Relaxed structures from a DFT study of C on O's site in MgZnO2 (Pmc21)

They can include metastable forms and reference structures, such as a clean host or a free molecule. Learned potentials proposed many of the starting structures, and made any amorphous part.

A periodic cell (CMg16O31Zn16, charge -2), relaxed in r2SCAN with forces of up to 0.11 eV/Å left:
64
Lattice="-6.5291 5.614 5.1527 -6.5291 5.614 -5.1527 -6.5291 -5.614 5.1527" pbc="T T T"
Mg -6.532 4.538 -2.641
Mg -9.755 4.686 -2.561
O -8.179 3.657 -1.997
O -4.882 3.659 -1.997
O -9.883 6.559 -1.986
Mg -6.53 0.937 -0.062
Mg -9.767 0.955 -0.006
Mg -3.292 0.955 -0.008
Zn -11.406 3.787 -0.02
Zn -8.1 3.782 -0.017
Zn -4.963 3.782 -0.017
Mg -9.74 6.602 -0.029
Zn -11.383 9.338 -0.016
Mg -13.058 0.975 0.365
O -11.325 1.938 0.525
O -8.125 1.869 0.548
O -4.935 1.868 0.546
O -13.059 10.192 0.513
O -13.059 4.708 0.597
O -9.752 4.734 0.563
O -11.405 7.445 0.57
O -6.531 4.716 0.738
Zn -8.128 1.89 2.535
Zn -4.931 1.89 2.534
Mg -9.759 4.674 2.528
Mg -9.836 -0.926 2.593
Mg -6.53 -0.932 2.551
Zn -14.666 1.835 2.606
Zn -11.45 1.838 2.606
Mg -13.059 4.562 2.568
Zn -14.713 7.408 2.557
Zn -11.405 7.41 2.558
Mg -6.53 4.732 2.716
C -13.058 0.899 3.013
O -8.168 -1.804 3.143
O -4.893 -1.804 3.143
O -4.896 3.759 3.149
O -13.059 6.469 3.129
O -9.705 0.947 3.167
O -6.529 0.925 3.181
O -14.757 3.818 3.168
O -11.359 3.821 3.167
O -8.163 3.758 3.151
O -16.347 6.509 3.182
O -9.77 6.51 3.181
Zn -8.184 -1.827 5.133
Mg -13.059 0.961 5.106
Mg -9.85 0.987 5.123
Mg -6.53 0.959 5.148
Zn -14.689 3.715 5.138
Zn -11.431 3.714 5.137
Zn -8.208 3.724 5.136
O -8.263 -3.676 5.68
O -9.839 -0.88 5.716
O -8.184 1.832 5.722
O -13.059 4.705 5.738
O -14.681 1.878 5.843
O -11.436 1.878 5.845
O -16.318 4.702 5.773
O -9.801 4.702 5.773
Mg -9.828 -0.941 7.681
Zn -14.646 1.883 7.837
Zn -11.471 1.883 7.836
O -13.058 0.955 8.552

A periodic cell (CMg16O31Zn16, atomic moments summing to 1.2 μB), relaxed in r2SCAN:
64
Lattice="-6.5291 5.614 5.1527 -6.5291 5.614 -5.1527 -6.5291 -5.614 5.1527" pbc="T T T"
Mg -6.528 4.538 -2.627
O -8.172 3.734 -1.988
O -4.886 3.732 -1.988
O -9.888 6.532 -1.968
Mg -6.53 0.945 -0.02
Mg -13.06 0.985 0.045
Mg -9.775 0.953 -0.004
Mg -3.285 0.953 -0.002
Zn -11.424 3.756 0
Zn -8.161 3.751 0.001
Zn -4.899 3.752 0.001
Mg -13.059 6.566 0.005
Mg -9.809 6.582 -0.001
Zn -11.417 9.363 -0.012
O -11.388 1.88 0.57
O -8.145 1.867 0.572
O -4.915 1.868 0.572
O -13.059 4.693 0.609
O -9.787 4.71 0.593
O -6.53 4.711 0.611
O -11.436 7.488 0.594
O -13.059 10.311 0.58
Mg -9.785 -0.952 2.583
Mg -6.53 -0.955 2.572
Mg -3.274 -0.951 2.582
Zn -14.789 1.84 2.588
Zn -11.328 1.836 2.584
Zn -8.118 1.888 2.559
Zn -4.942 1.888 2.559
Mg -13.059 4.616 2.58
Mg -9.783 4.663 2.562
Mg -6.53 4.679 2.597
Zn -14.694 7.46 2.576
Zn -11.424 7.459 2.576
C -13.06 1.06 3.056
O -8.158 -1.86 3.167
O -4.901 -1.86 3.166
O -9.7 0.918 3.185
O -6.53 0.911 3.187
O -11.395 3.748 3.16
O -14.725 3.752 3.161
O -8.155 3.763 3.156
O -4.905 3.763 3.156
O -16.318 6.523 3.183
O -13.059 6.506 3.165
O -9.8 6.521 3.184
Zn -14.699 3.747 5.149
Zn -11.419 3.748 5.148
Zn -8.171 3.749 5.14
Zn -8.165 -1.858 5.153
Mg -9.782 0.968 5.152
Mg -13.06 0.986 5.277
O -8.201 -3.733 5.726
O -9.802 -0.904 5.746
O -8.153 1.874 5.746
O -13.059 4.691 5.747
O -14.714 1.875 5.775
O -11.406 1.875 5.774
O -16.327 4.7 5.763
O -9.791 4.7 5.763
Mg -9.807 -0.949 7.714
Zn -14.704 1.871 7.769
Zn -11.416 1.871 7.768
O -13.06 0.932 8.355

A periodic cell (CMg16O31Zn16, charge +2), relaxed in r2SCAN with forces of up to 0.13 eV/Å left:
64
Lattice="-6.5291 5.614 5.1527 -6.5291 5.614 -5.1527 -6.5291 -5.614 5.1527" pbc="T T T"
Mg -6.527 4.62 -2.659
O -8.153 3.749 -2.037
O -4.894 3.841 -1.994
O -9.535 6.348 -1.867
C -8.465 6.121 -1.352
Mg -3.212 0.99 -0.103
Mg -9.76 0.981 -0.028
Mg -6.515 0.962 -0.01
Zn -11.4 3.773 -0.018
Zn -8.164 3.77 -0.007
Zn -4.851 3.8 -0.015
Zn -11.38 9.384 -0.025
O -4.843 1.872 0.543
O -11.399 1.881 0.55
O -8.129 1.886 0.57
O -13.017 4.731 0.586
O -6.504 4.712 0.563
O -11.461 7.536 0.627
O -13.03 10.333 0.563
O -9.785 4.654 0.693
Mg -9.81 6.585 0.759
Mg -3.287 -1.234 2.368
Zn -13.996 2.013 2.414
Zn -5.166 2.041 2.432
Mg -9.776 -0.914 2.537
Zn -11.453 1.853 2.531
Zn -8.193 1.857 2.543
Mg -13 4.724 2.547
Mg -6.505 4.683 2.541
Zn -14.666 7.439 2.546
Mg -6.516 -0.943 2.562
Mg -16.261 4.641 2.554
Zn -11.505 7.588 2.635
Mg -9.762 4.561 2.668
O -9.776 6.558 2.987
O -4.899 -1.884 3.137
O -14.607 3.73 3.109
O -11.435 3.726 3.148
O -8.086 3.725 3.145
O -4.86 3.769 3.135
O -8.158 -1.789 3.185
O -6.515 0.928 3.16
O -9.833 0.951 3.154
O -16.293 6.525 3.154
O -13.043 6.558 3.192
Mg -6.472 -4.658 5.088
Mg -9.796 0.971 5.131
Mg -6.515 0.983 5.135
Zn -11.466 3.739 5.111
Zn -8.096 3.734 5.109
Zn -14.669 3.801 5.102
Zn -8.131 -1.812 5.167
Mg -13.113 0.984 5.247
O -9.775 4.716 5.623
O -8.106 -3.738 5.701
O -9.768 -0.893 5.748
O -11.443 1.865 5.71
O -8.162 1.877 5.725
O -16.294 4.724 5.718
O -13.04 4.718 5.75
O -14.685 1.966 5.809
Zn -11.394 1.832 7.703
Zn -14.584 1.982 7.818
O -13.034 0.921 8.288

A periodic cell (CMg16O31Zn16, charge -1, atomic moments summing to 0.6 μB), relaxed in r2SCAN with forces of up to 0.14 eV/Å left:
64
Lattice="-6.5291 5.614 5.1527 -6.5291 5.614 -5.1527 -6.5291 -5.614 5.1527" pbc="T T T"
Mg -9.771 4.685 -2.565
Mg -6.53 4.537 -2.546
O -8.191 3.675 -1.984
O -4.868 3.675 -1.983
O -9.859 6.559 -1.989
Mg -6.53 0.938 -0.039
Mg -9.771 0.952 -0.01
Mg -3.289 0.952 -0.009
Zn -8.143 3.749 0
Zn -4.918 3.75 0
Zn -11.41 3.782 -0.019
Mg -9.768 6.599 -0.028
Zn -11.415 9.361 0.01
Mg -13.059 0.995 0.161
O -11.354 1.915 0.527
O -8.137 1.856 0.569
O -4.923 1.856 0.569
O -13.059 4.701 0.599
O -9.768 4.73 0.581
O -11.419 7.466 0.577
O -13.059 10.285 0.615
O -6.53 4.671 0.692
Mg -9.76 4.67 2.55
Mg -9.818 -0.929 2.588
Mg -6.53 -0.938 2.557
Zn -14.679 1.868 2.571
Zn -11.439 1.868 2.568
Zn -8.134 1.885 2.559
Zn -4.926 1.885 2.559
Mg -13.059 4.587 2.573
Zn -14.706 7.423 2.563
Zn -11.411 7.423 2.563
Mg -6.53 4.696 2.656
O -8.164 -1.824 3.145
O -4.895 -1.824 3.145
C -13.058 0.958 3.055
O -13.059 6.484 3.148
O -9.73 0.945 3.164
O -6.53 0.919 3.186
O -14.749 3.802 3.164
O -11.369 3.802 3.163
O -8.153 3.761 3.176
O -4.907 3.761 3.176
O -16.344 6.517 3.177
O -9.773 6.517 3.178
Zn -8.18 -1.832 5.134
Mg -9.822 0.985 5.125
Zn -14.695 3.729 5.142
Zn -11.424 3.729 5.142
Mg -13.06 0.909 5.174
Mg -6.53 0.956 5.153
Zn -8.174 3.747 5.162
O -8.234 -3.7 5.682
O -9.822 -0.884 5.734
O -8.17 1.853 5.73
O -13.059 4.694 5.74
O -14.677 1.864 5.79
O -11.442 1.863 5.789
O -16.323 4.701 5.769
O -9.796 4.701 5.769
Mg -9.829 -0.944 7.703
Zn -14.671 1.885 7.783
Zn -11.448 1.885 7.782
O -13.059 0.937 8.443

A periodic cell (CMg16O31Zn16, charge +1, atomic moments summing to 1.9 μB), relaxed in r2SCAN:
64
Lattice="-6.5291 5.614 5.1527 -6.5291 5.614 -5.1527 -6.5291 -5.614 5.1527" pbc="T T T"
Mg -6.53 4.454 -2.653
O -8.178 3.735 -1.981
O -4.882 3.735 -1.981
O -9.806 6.531 -1.969
Mg -9.781 0.949 -0.006
Mg -3.279 0.949 -0.006
Mg -6.53 0.958 -0.003
Zn -8.169 3.741 0.008
Zn -4.891 3.741 0.008
Zn -11.431 3.766 -0.009
Mg -13.059 6.568 0.01
Mg -9.808 6.573 0.01
Zn -11.41 9.356 -0.013
O -11.419 1.868 0.578
O -8.162 1.861 0.592
O -4.899 1.861 0.592
O -13.059 4.692 0.613
O -9.795 4.7 0.599
O -6.53 4.683 0.616
O -11.433 7.484 0.594
O -13.059 10.313 0.574
Zn -14.832 1.939 2.53
Zn -11.287 1.939 2.529
Mg -9.79 -0.963 2.575
Mg -6.53 -0.952 2.568
Mg -3.27 -0.963 2.575
Zn -8.139 1.869 2.572
Zn -4.921 1.869 2.572
Mg -6.53 4.639 2.601
Mg -13.059 4.662 2.581
Mg -9.779 4.674 2.567
Zn -14.7 7.459 2.577
Zn -11.418 7.459 2.577
C -13.059 1.052 3.08
O -8.158 -1.855 3.166
O -4.902 -1.856 3.165
O -9.783 0.918 3.183
O -6.53 0.915 3.188
O -8.17 3.744 3.16
O -4.89 3.744 3.16
O -14.705 3.76 3.165
O -11.413 3.76 3.165
O -16.325 6.529 3.185
O -13.059 6.534 3.179
O -9.793 6.529 3.185
Mg -6.53 -4.652 5.131
Zn -8.158 -1.848 5.144
Zn -8.179 3.741 5.139
Mg -9.781 0.959 5.163
Zn -14.697 3.757 5.164
Zn -11.421 3.757 5.163
Mg -13.059 0.965 5.395
O -8.17 -3.746 5.732
O -8.156 1.87 5.747
O -13.059 4.695 5.746
O -9.794 -0.914 5.752
O -14.714 1.876 5.753
O -11.404 1.876 5.753
O -16.328 4.7 5.76
O -9.79 4.7 5.76
Mg -9.81 -0.94 7.72
Zn -14.713 1.885 7.753
Zn -11.405 1.884 7.753
O -13.059 0.923 8.297

A periodic cell (CMg16O31Zn16, charge +3, atomic moments summing to 0.6 μB), relaxed in r2SCAN with forces of up to 0.56 eV/Å left:
64
Lattice="-6.5291 5.614 5.1527 -6.5291 5.614 -5.1527 -6.5291 -5.614 5.1527" pbc="T T T"
Mg -6.558 4.616 -2.649
O -8.184 3.827 -1.972
O -4.945 3.775 -1.994
O -9.757 6.555 -2.026
Mg -9.813 0.937 -0.072
Mg -9.787 6.595 -0.051
Mg -3.333 0.94 0.019
Zn -4.927 3.693 -0.003
Zn -8.204 3.768 0.004
Zn -11.477 3.886 0.008
Mg -6.587 0.951 0.051
Zn -11.464 9.333 0.065
O -11.526 1.87 0.313
O -4.955 1.827 0.609
O -8.253 1.854 0.602
O -6.55 4.639 0.627
O -13.139 4.742 0.569
O -9.819 4.729 0.561
O -11.407 7.462 0.618
O -13.108 10.339 0.554
Zn -12.016 1.997 2.251
Mg -3.283 -0.927 2.544
Zn -14.688 1.875 2.489
Zn -8.045 1.941 2.53
Mg -13.178 4.744 2.527
Mg -9.854 4.668 2.512
Mg -9.823 -1.038 2.553
Mg -6.573 -0.964 2.569
Zn -4.902 1.832 2.573
Mg -6.57 4.519 2.599
Zn -11.46 7.465 2.594
Mg -16.391 4.492 2.688
Zn -14.588 7.585 2.663
O -11.54 3.79 3.001
O -16.334 6.505 2.969
O -4.917 -1.803 3.14
O -8.193 -1.858 3.166
O -6.57 0.901 3.166
O -14.696 3.707 3.186
O -8.262 3.732 3.168
O -4.974 3.678 3.249
O -9.848 6.496 3.213
O -13.08 6.542 3.253
O -9.79 0.762 3.628
C -10.976 1.257 3.759
Zn -11.494 3.99 4.936
Mg -6.65 -4.716 4.965
O -11.317 1.557 4.997
Zn -8.197 -1.888 5.146
Mg -6.508 0.998 5.132
Zn -14.724 3.739 5.154
Zn -8.222 3.739 5.15
O -8.19 -3.791 5.659
O -9.874 4.646 5.725
Mg -9.594 0.798 5.803
Mg -13.081 0.934 5.815
O -14.721 1.885 5.763
O -8.07 1.923 5.835
O -16.355 4.734 5.753
O -13.088 4.66 5.756
O -9.833 -1.087 5.89
Zn -14.869 1.911 7.749
O -13.056 0.904 8.024
Zn -11.423 1.94 8.208

A periodic cell (CMg16O31Zn16, charge +6), relaxed in r2SCAN with forces of up to 0.27 eV/Å left:
64
Lattice="-6.5291 5.614 5.1527 -6.5291 5.614 -5.1527 -6.5291 -5.614 5.1527" pbc="T T T"
Mg -6.531 4.384 -2.803
Mg -9.762 4.639 -2.546
O -8.094 3.779 -1.935
O -9.76 6.503 -1.935
Mg -9.839 1.138 -0.259
Zn -11.519 9.293 -0.138
Mg -6.579 0.912 0.01
Mg -3.315 0.906 -0.01
Zn -11.45 3.83 0.028
Zn -8.238 3.779 0.036
Mg -9.816 6.564 0.02
O -13.063 10.337 0.465
O -11.457 1.848 0.574
O -8.246 1.828 0.598
O -4.928 1.756 0.639
O -13.109 4.73 0.596
O -9.841 4.711 0.647
O -11.459 7.527 0.617
Zn -5.175 3.582 0.677
O -6.669 4.692 0.755
Mg -9.46 -0.908 1.913
Zn -15.064 2.011 2.361
Zn -11.175 2.101 2.414
Zn -7.907 2 2.483
Mg -13.07 4.647 2.541
Zn -11.435 7.164 2.496
Mg -6.494 -0.954 2.563
Zn -4.901 1.693 2.639
Mg -9.797 4.674 2.594
Zn -14.586 7.534 2.621
Mg -6.64 4.658 2.76
O -16.35 6.582 2.854
O -14.669 3.708 3.047
O -4.936 3.687 2.958
O -8.225 -1.756 3.096
O -4.885 -1.803 3.233
O -11.241 -1.242 3.161
O -6.565 0.887 3.198
O -8.252 3.698 3.205
O -11.441 3.757 3.183
Mg -16.33 4.657 3.159
O -13.061 6.51 3.211
O -9.821 6.525 3.205
O -10.053 0.641 3.368
C -10.556 -0.444 3.913
Zn -7.969 -1.924 4.996
Zn -14.489 3.606 4.986
Mg -6.562 -4.629 5.055
O -10.265 -0.734 5.131
Mg -6.571 0.974 5.146
Zn -8.267 3.749 5.158
Zn -11.451 3.794 5.175
O -16.346 4.763 5.198
O -8.2 -3.723 5.645
Mg -9.808 1.134 5.838
O -14.808 1.924 5.804
O -11.528 1.937 5.761
O -8.095 1.934 5.81
O -13.121 4.685 5.767
O -9.824 4.692 5.803
Mg -13.159 0.98 5.879
Zn -14.847 1.964 7.791
Zn -11.513 2.025 7.772
O -13.128 0.986 8.188

A periodic cell (CMg16O31Zn16, charge +5, atomic moments summing to 0.5 μB), relaxed in r2SCAN with forces of up to 0.27 eV/Å left:
64
Lattice="-6.5291 5.614 5.1527 -6.5291 5.614 -5.1527 -6.5291 -5.614 5.1527" pbc="T T T"
Mg -9.781 4.651 -2.564
Mg -6.547 4.673 -2.637
O -9.732 6.522 -1.953
O -8.104 3.819 -1.941
Mg -9.833 1.133 -0.2
Zn -11.586 9.308 -0.14
Mg -6.566 0.925 0.004
Mg -3.291 0.926 -0.013
Zn -11.449 3.808 0.027
Zn -8.26 3.785 0.023
Mg -9.804 6.568 0.006
O -4.917 1.765 0.632
O -11.458 1.87 0.585
O -8.213 1.86 0.585
Zn -5.164 3.588 0.642
O -13.114 4.733 0.581
O -9.847 4.721 0.645
O -11.436 7.53 0.596
O -13.051 10.341 0.586
O -6.643 4.741 0.654
Mg -9.571 -1.073 1.941
Mg -6.514 -0.946 2.549
Zn -14.813 1.909 2.451
Zn -11.695 1.952 2.5
Zn -7.932 2.002 2.491
Mg -13.091 4.674 2.532
Zn -11.42 7.176 2.486
Zn -4.868 1.722 2.636
Mg -9.834 4.603 2.598
Zn -14.552 7.592 2.611
Mg -6.655 4.718 2.652
O -16.33 6.602 2.879
O -14.687 3.72 3.044
O -4.981 3.716 2.959
O -8.216 -1.813 3.076
O -4.9 -1.801 3.219
O -6.55 0.903 3.181
O -11.492 3.715 3.163
O -8.217 3.725 3.205
Mg -16.354 4.659 3.156
O -13.05 6.53 3.203
O -9.809 6.497 3.185
O -11.212 -1.369 3.276
O -10.062 0.553 3.346
C -10.502 -0.494 3.951
Zn -7.965 -1.949 4.992
Zn -14.511 3.667 4.988
Mg -6.551 -4.648 5.11
Mg -6.559 0.977 5.133
Zn -11.43 3.808 5.149
O -10.2 -0.735 5.188
Zn -8.211 3.776 5.179
O -16.361 4.749 5.218
Mg -13.128 1.017 5.511
O -8.189 -3.725 5.67
O -14.779 1.937 5.771
O -8.086 1.937 5.794
O -11.509 1.955 5.773
O -13.099 4.697 5.751
O -9.809 4.701 5.782
Mg -9.796 1.143 5.87
Zn -14.775 1.881 7.759
Zn -11.548 2.004 7.775
O -13.109 0.972 8.292

A periodic cell (CMg16O31Zn16, charge -2), relaxed in r2SCAN with forces of up to 0.16 eV/Å left:
64
Lattice="-6.5291 5.614 5.1527 -6.5291 5.614 -5.1527 -6.5291 -5.614 5.1527" pbc="T T T"
Mg -9.771 4.685 -2.585
Mg -6.52 4.702 -2.559
O -8.148 3.76 -1.993
O -4.893 3.751 -2.017
O -9.77 6.565 -2
Mg -9.695 0.913 -0.048
Mg -6.487 0.938 -0.024
Mg -3.302 0.939 -0.025
Zn -11.42 3.738 0.006
Zn -8.22 3.735 0.006
Zn -4.892 3.741 -0.026
Mg -9.78 6.633 -0.038
Zn -11.423 9.458 0.01
C -11.426 1.87 0.42
O -11.423 7.53 0.541
O -8.074 1.85 0.578
O -4.894 1.863 0.581
O -6.527 4.656 0.586
O -13.087 4.809 0.597
O -9.756 4.811 0.599
O -13.118 10.267 0.618
Zn -11.425 1.863 2.359
Mg -6.547 4.608 2.544
Zn -11.423 7.489 2.525
Mg -9.796 -0.913 2.593
Mg -6.544 -0.93 2.568
Zn -14.599 1.84 2.556
Zn -8.245 1.84 2.557
Zn -4.893 1.866 2.57
Mg -13.015 4.633 2.552
Mg -9.83 4.633 2.554
Zn -14.648 7.493 2.561
O -4.893 -1.74 3.102
O -14.658 3.735 3.135
O -8.187 3.734 3.135
O -16.207 6.457 3.112
O -8.167 -1.853 3.16
O -6.545 0.951 3.154
O -4.894 3.758 3.16
O -13.02 6.52 3.166
O -9.825 6.521 3.165
O -13.048 0.907 3.297
O -9.797 0.906 3.295
O -11.423 3.749 3.256
Mg -6.624 -4.704 5.102
Mg -6.537 1.018 5.116
Zn -14.647 3.738 5.121
Zn -8.201 3.737 5.122
Zn -8.095 -1.88 5.16
Zn -11.423 3.66 5.225
Mg -13.022 0.956 5.26
Mg -9.825 0.955 5.257
O -8.243 -3.765 5.73
O -9.788 -0.957 5.741
O -14.681 1.879 5.733
O -8.165 1.878 5.733
O -16.258 4.654 5.771
O -13.051 4.706 5.754
O -9.794 4.707 5.754
O -11.423 1.842 5.945
Mg -9.769 -1.005 7.699
Zn -14.728 1.88 7.714
Zn -11.423 1.868 8.137
O -13.169 0.842 8.261

A periodic cell (CMg16O31Zn16, atomic moments summing to 1.2 μB), relaxed in r2SCAN:
64
Lattice="-6.5291 5.614 5.1527 -6.5291 5.614 -5.1527 -6.5291 -5.614 5.1527" pbc="T T T"
Mg -6.533 4.651 -2.565
O -8.167 3.745 -1.989
O -4.894 3.746 -1.996
O -9.787 6.55 -1.983
Zn -11.423 3.804 -0.105
Mg -9.696 0.894 -0.029
Mg -6.51 0.96 -0.014
Mg -3.278 0.961 -0.015
Zn -4.895 3.748 -0.006
Zn -8.17 3.752 -0.001
Mg -9.785 6.596 -0.014
Zn -11.424 9.362 0.005
O -8.138 1.864 0.589
O -4.894 1.868 0.583
O -13.062 4.737 0.578
O -9.784 4.737 0.578
O -6.526 4.68 0.609
O -11.423 7.484 0.581
O -13.07 10.29 0.609
C -11.422 2.025 0.679
Mg -6.546 -0.928 2.549
Mg -3.242 -0.928 2.549
Mg -9.784 -0.965 2.587
Zn -11.422 1.777 2.639
Zn -14.676 1.868 2.581
Zn -8.171 1.868 2.582
Zn -4.894 1.868 2.57
Mg -13.036 4.644 2.552
Mg -9.809 4.643 2.552
Mg -6.527 4.64 2.57
Zn -14.68 7.482 2.577
Zn -11.424 7.477 2.566
O -4.893 -1.801 3.066
O -8.149 -1.871 3.163
O -13.088 0.889 3.242
O -9.757 0.887 3.243
O -6.529 0.936 3.17
O -11.422 3.714 3.177
O -14.677 3.753 3.152
O -8.168 3.753 3.153
O -4.894 3.75 3.172
O -16.319 6.517 3.169
O -13.051 6.522 3.17
O -9.796 6.521 3.17
Mg -6.62 -4.717 5.122
Mg -6.531 0.983 5.139
Zn -14.666 3.733 5.138
Zn -8.178 3.737 5.139
Zn -8.148 -1.862 5.151
Mg -13.057 0.946 5.199
Mg -9.787 0.945 5.201
Zn -11.423 3.744 5.162
O -8.178 -3.75 5.741
O -8.159 1.872 5.75
O -13.06 4.707 5.736
O -9.786 4.708 5.735
O -9.792 -0.936 5.761
O -14.686 1.869 5.75
O -11.422 1.861 5.76
O -16.304 4.672 5.761
Mg -9.79 -0.976 7.722
Zn -14.696 1.866 7.73
Zn -11.419 1.899 7.756
O -13.052 0.906 8.32

A periodic cell (CMg16O31Zn16, charge +2), relaxed in r2SCAN:
64
Lattice="-6.5291 5.614 5.1527 -6.5291 5.614 -5.1527 -6.5291 -5.614 5.1527" pbc="T T T"
Mg -6.584 4.511 -2.554
Mg -9.739 4.715 -2.551
O -8.209 3.68 -1.971
O -4.896 3.743 -1.97
O -9.791 6.578 -1.993
Zn -11.427 3.927 -0.205
Mg -9.648 0.875 0.005
Mg -6.518 0.982 0.004
Mg -3.275 0.981 0.004
Zn -8.141 3.77 -0.003
Zn -4.897 3.758 0.027
Mg -9.786 6.671 -0.037
Zn -11.426 9.358 0.013
O -13.102 4.803 0.485
O -9.751 4.802 0.484
O -8.169 1.89 0.619
O -4.896 1.874 0.578
O -11.426 7.501 0.613
O -13.062 10.299 0.636
O -6.527 4.679 0.658
C -11.426 2.688 1.339
O -11.425 3.46 2.414
Mg -13.142 4.724 2.431
Mg -9.709 4.724 2.431
Mg -9.737 -1.104 2.598
Mg -6.583 -0.899 2.601
Zn -11.425 1.16 2.586
Zn -14.68 1.871 2.6
Zn -8.171 1.87 2.6
Zn -4.897 1.882 2.552
Mg -16.329 4.62 2.612
Mg -6.522 4.62 2.613
Zn -14.713 7.441 2.587
Zn -11.425 7.473 2.587
O -4.896 -1.838 3.011
O -8.112 -1.935 3.182
O -13.147 0.763 3.247
O -9.704 0.762 3.247
O -6.531 0.964 3.16
O -4.896 3.74 3.202
O -14.644 3.755 3.168
O -8.207 3.755 3.167
O -16.357 6.508 3.241
O -13.054 6.504 3.185
O -9.797 6.503 3.185
Mg -6.538 1.059 5.116
Zn -8.186 3.737 5.149
Mg -6.675 -4.738 5.158
Zn -8.181 -1.845 5.15
Mg -13.08 0.917 5.201
Mg -9.772 0.917 5.201
Zn -14.665 3.736 5.15
Zn -11.425 3.745 5.605
O -11.426 1.84 5.728
O -8.154 -3.724 5.772
O -9.795 -0.937 5.809
O -14.671 1.884 5.766
O -8.182 1.885 5.766
O -16.319 4.684 5.788
O -13.064 4.72 5.759
O -9.787 4.719 5.759
Zn -14.668 1.827 7.739
Zn -11.425 1.822 7.737
O -13.023 0.896 8.394

A periodic cell (CMg16O31Zn16, charge +2, atomic moments summing to 1.3 μB), relaxed in r2SCAN with forces of up to 0.15 eV/Å left:
64
Lattice="-6.5291 5.614 5.1527 -6.5291 5.614 -5.1527 -6.5291 -5.614 5.1527" pbc="T T T"
Mg -6.559 4.558 -2.579
Mg -9.723 4.703 -2.552
O -8.168 3.691 -1.984
O -4.896 3.752 -1.959
O -9.807 6.562 -1.985
Zn -11.427 4.003 -0.237
Mg -6.507 0.945 -0.027
Mg -3.285 0.944 -0.027
Zn -8.106 3.752 -0.017
Zn -4.897 3.756 0.047
Mg -9.797 6.663 -0.029
Zn -11.425 9.379 0.014
Mg -9.716 0.991 0.055
O -13.093 4.765 0.455
O -9.759 4.764 0.454
O -8.116 1.881 0.6
O -4.896 1.859 0.557
O -11.426 7.516 0.611
O -13.05 10.359 0.617
O -6.528 4.688 0.681
C -11.426 2.466 1.18
O -11.425 3.323 2.257
Mg -13.117 4.637 2.408
Mg -9.735 4.637 2.407
Zn -4.897 1.886 2.533
Mg -9.763 -1.054 2.574
Mg -6.6 -0.911 2.602
Zn -14.73 1.887 2.575
Zn -8.122 1.888 2.575
Mg -16.327 4.645 2.644
Mg -6.524 4.646 2.646
Zn -14.666 7.435 2.608
Zn -11.425 7.476 2.586
O -4.896 -1.862 2.988
Zn -11.426 1.32 2.979
O -8.154 -1.923 3.169
O -6.516 0.948 3.168
O -4.896 3.741 3.199
O -14.653 3.751 3.172
O -8.198 3.751 3.171
O -13.024 6.438 3.153
O -9.826 6.438 3.152
O -13.182 0.806 3.26
O -9.67 0.807 3.26
O -16.341 6.542 3.25
Zn -8.216 -1.862 5.136
Mg -6.525 1.05 5.123
Mg -6.606 -4.623 5.207
Mg -13.134 0.918 5.238
Mg -9.718 0.919 5.239
Zn -14.695 3.757 5.155
Zn -8.157 3.757 5.154
O -11.426 1.82 5.669
Zn -11.426 3.736 5.657
O -8.206 -3.733 5.753
O -9.795 -0.926 5.832
O -14.705 1.9 5.784
O -8.147 1.901 5.784
O -16.331 4.746 5.769
O -13.067 4.698 5.765
O -9.785 4.697 5.764
Zn -11.425 1.795 7.731
Zn -14.715 1.821 7.76
O -13.039 0.929 8.402

A periodic cell (CMg16O31Zn16, charge +4), relaxed in r2SCAN with forces of up to 0.27 eV/Å left:
64
Lattice="-6.5291 5.614 5.1527 -6.5291 5.614 -5.1527 -6.5291 -5.614 5.1527" pbc="T T T"
O -5.996 5.031 -4.443
Mg -6.53 4.693 -2.357
O -4.904 3.75 -1.975
O -8.173 3.77 -2.015
O -9.819 6.543 -1.945
Mg -9.646 1.143 -0.176
Zn -11.446 8.953 -0.235
Zn -11.432 4.145 -0.109
Mg -6.523 0.997 -0.019
Mg -3.285 0.997 -0.02
Zn -4.909 3.731 0.018
Zn -8.128 3.77 -0.025
Mg -9.755 6.547 0.011
O -8.137 1.911 0.612
O -4.904 1.871 0.572
O -13.095 4.657 0.602
O -9.772 4.663 0.6
O -6.528 4.716 0.553
O -11.436 7.344 0.645
O -10.326 -0.589 0.719
C -11.421 0.115 0.686
Zn -4.907 1.818 2.513
Mg -6.537 4.682 2.511
Zn -14.646 7.519 2.549
Mg -6.547 -0.931 2.572
Mg -3.263 -0.929 2.572
Zn -14.75 1.887 2.585
Zn -8.116 1.889 2.587
Mg -13.075 4.685 2.564
Mg -9.789 4.687 2.562
Zn -11.431 7.477 2.643
Mg -9.804 -0.923 2.798
Zn -11.43 1.895 2.962
O -8.163 -1.847 3.144
O -11.431 3.788 3.147
O -4.907 3.771 3.118
O -16.333 6.568 3.096
O -4.904 -1.872 3.182
O -6.521 0.927 3.209
O -13.089 0.98 3.214
O -9.774 0.979 3.217
O -14.726 3.792 3.171
O -8.14 3.793 3.175
O -13.08 6.539 3.175
O -9.784 6.54 3.174
Mg -6.688 -4.477 4.977
Zn -14.386 3.615 5.03
Zn -8.492 3.608 5.029
Zn -8.213 -1.849 5.131
Mg -6.585 0.926 5.165
Mg -13.07 0.969 5.21
Mg -9.797 0.963 5.213
Zn -11.433 3.84 5.156
O -9.814 -0.904 5.709
O -14.71 1.898 5.732
O -11.432 1.936 5.666
O -8.158 1.894 5.734
O -8.197 -3.709 5.764
O -13.07 4.751 5.765
O -9.797 4.752 5.765
Zn -11.434 1.896 7.644
Mg -9.804 -0.934 7.669
Zn -14.746 1.905 7.7
O -13.063 0.954 8.249
